DFT results

PBEsol predicts that In2P2S2Te3Se3 in P1 has a longitudinal sound speed in the polycrystalline material of 2.597 km s⁻¹, a transverse acoustic velocity vT in polycrystalline form of 1.400 km s⁻¹ and a Debye temperature from elastic constants of 151.5 K.